With r2SCAN+rVV10, we obtain for the reaction N-H* + SiMe3(NHSiMe3) → N-SiMe2(NHSiMe3)* + CH4 (first ligand exchange) on β-phase Si3N4(0001) at coverages of 6.0 NH2 nm⁻² and 6.0 NH nm⁻² (1.50 nm² cell) a saddle-point distance R(H···C) of the bond formed in the reaction of 1.74 angstrom, a saddle-point distance R(Si···N) of the bond formed in the reaction of 1.87 angstrom, a TS bond length of the scissile N-H bond of 1.11 angstrom, a TS bond length of the scissile Si-C bond of 2.48 angstrom and a lower bound for the imaginary frequency ν‡ at the saddle point of 482 cm-1.
With r2SCAN+rVV10, we obtain for the reaction O-H* + Mo(MeCp)(CO)2(NO) → O-Mo(CO)2(NO)* + MeCpH (Mo(MeCp)(CO)2(NO) = dicarbonyl(methylcyclopentadienyl)(nitrosyl)molybdenum) on methylated amorphous SiO2 (a model of SiOCH), with 2.8 Si-CH3 and 1.4 OH per nm² (1.45 nm² cell) (remark: one patch of a glass that a learned potential made; the slab may have a lower form) a H–C separation at the saddle point for the bond that forms of 1.36 angstrom, a Mo–O separation at the saddle point for the bond that forms of 2.17 angstrom, a d_TS(O–H) of the bond cleaved in the reaction of 1.24 angstrom, a Mo-C interatomic distance at the TS geometry (min. of 5 bonds broken in the reaction) of 2.47 angstrom, a longest of the 5 scissile Mo–C bond lengths in the TS geometry of 3.19 angstrom and a lower bound on the magnitude of the imaginary vibrational frequency at the transition state of 999 cm-1.
With r2SCAN+rVV10, we obtain for the reaction O-H* + ZnEt2 → O-ZnEt* + C2H6 (first ligand exchange) on hydroxylated monoclinic HfO2(001) surface with a bridging OH density of 7.6 nm⁻² (1.06 nm² cell) a TS distance between the H and C atoms that become bonded of 1.45 angstrom, a TS distance between the Zn and O atoms that become bonded of 3.03 angstrom, a TS bond length of the O–H bond that is cleaved of 1.23 angstrom, a TS bond length of the Zn–C bond that is cleaved of 2.12 angstrom and a lower bound on the imaginary vibrational wavenumber of the transition state of 1109 cm-1.
With r2SCAN+rVV10, we obtain for the reaction O-H* + AlMe2(OiPr) → O-AlMe(OiPr)* + CH4 (AlMe2(OiPr) = isopropoxodimethylaluminium) on a-Al2O3 with an OH site density of 7.2 sites/nm² (1.11 nm² cell) (remark: one patch of a glass that a learned potential made; the slab has a lower form) a H–C separation at the saddle point for the bond that forms of 1.40 angstrom, an Al–O separation at the saddle point for the bond that forms of 1.77 angstrom, a d_TS(O–H) of the bond cleaved in the reaction of 1.21 angstrom, a d_TS(Al–C) of the bond cleaved in the reaction of 2.12 angstrom and a lower bound on the magnitude of the imaginary vibrational frequency at the transition state of 849 cm-1.
Calculations on the reaction O-H* + InMe3 → O-InMe2* + CH4 (first ligand exchange) on hydroxylated MgO(111), with 13.1 bridging OH per nm² (0.91 nm² cell) with r2SCAN+rVV10 yield a saddle-point distance R(H···C) of the bond formed in the reaction of 1.51 angstrom, a saddle-point distance R(In···O) of the bond formed in the reaction of 2.34 angstrom, a TS bond length of the scissile O-H bond of 1.18 angstrom, a TS bond length of the scissile In-C bond of 2.59 angstrom and a lower bound for the imaginary frequency ν‡ at the saddle point of 1081 cm-1.